formula & system & method & remark & -3/-4 trap level above the valence band edge of 4H-SiC [eV] \\
\hline
vacant Si site near the interface of SiO2 on 4H-SiC(1-100) & 3.8 Å into the 4H-SiC from interface 2, at a site bonded to 4 C & TASK & one site in one model; one charge is only metastable; the same calculation in HSE06 missed its lab check & 3.00 \\